DFT results

The (105) surface of YFe2Ge2 (I4/mmm) was studied in DFT-PBEsol, where its workfunction equals 3.84 eV. Within DFT-r2SCAN, the (103) surface of MnPd2 (P4/mmm) is found to have a workfunction of 4.74 eV. Within DFT-r2SCAN, the (010) surface plane of CuMnS4 (P2_1/c, no. 14) is found to have a workfunction of 5.06 eV. Within DFT-r2SCAN, the (112) surface plane of Mn2NbSb (I4/mmm, no. 139) is found to have a workfunction of 4.07 eV. The (110) surface plane of Mn3Ir (I4/mmm, no. 139) was studied in DFT-r2SCAN, where its workfunction equals 4.13 eV. Within DFT-r2SCAN, the (102) surface plane of VCoAl2 (P4/mmm, no. 123) is found to have a workfunction of 4.74 eV. The (211) surface of KBaNb2O6 (Fm-3m) was studied in DFT-r2SCAN, where its workfunction equals 3.09 eV. Within DFT-r2SCAN, the (110) surface of Hf5Zn4 (I4/mmm) is found to have a workfunction of 4.30 eV. Within DFT-r2SCAN, the (010) surface plane of Ni3Pd11Sb2 (Pmmn, no. 59) is found to have a workfunction of 4.79 eV. The (001) surface plane of Nb8Mn12Be3Zn (P2/m, no. 10) (no spin) was studied in DFT-PBEsol, where its workfunction equals 3.91 eV. The (001) surface plane of nickel(II) telluride (P4/nmm, no. 129) was studied in r2SCAN+rVV10, where its workfunction equals 4.75 eV. Within DFT-r2SCAN, the (101) surface of VH2 (I4/mmm) is found to have a workfunction of 4.30 eV. The (101) surface of Au2ZnGa3 (P4/nmm) was studied in DFT-r2SCAN, where its workfunction equals 4.40 eV. The (10-10) surface plane of HfNbMn4 (P6_3mc, no. 186) was studied in DFT-PBEsol, where its workfunction equals 3.99 eV. The (001) surface plane of Li2BaSn (Pmmn, no. 59) was studied in DFT-r2SCAN, where its workfunction equals 2.10 eV. The (30-32) surface plane of TbPtIn (P-62m, no. 189) was studied in DFT-r2SCAN, where its workfunction equals 3.72 eV. The (113) surface plane of TaVPt6 (P4/mmm, no. 123) was studied in DFT-r2SCAN, where its workfunction equals 5.00 eV. Within DFT-r2SCAN, the (310) surface plane of bcc iron (Im-3m, no. 229) is found to have a workfunction of 4.00 eV. When Fe (Im-3m) is measured, the work function is 4.65 eV. Within r2SCAN+rVV10, the (10-2) surface plane of titanium tritelluride (P2_1/m, no. 11) is found to have a workfunction of 4.61 eV. Within DFT-r2SCAN, the (221) surface plane of PaOs3B (Pm-3m, no. 221) is found to have a workfunction of 4.43 eV. Within DFT-PBEsol, the (10-12) surface plane of NbMn2AlC2 (P6_3/mmc, no. 194) is found to have a workfunction of 4.11 eV. The (10-17) surface plane of Ta2Mn3Al (R-3m, no. 166) was studied in DFT-r2SCAN, where its workfunction equals 4.12 eV. Within DFT-r2SCAN, the (11-20) surface of NbMn2 (P63/mmc) is found to have a workfunction of 4.13 eV. Within DFT-r2SCAN, the (010) surface plane of Fe13Si2 (P-1, no. 2) is found to have a workfunction of 4.29 eV.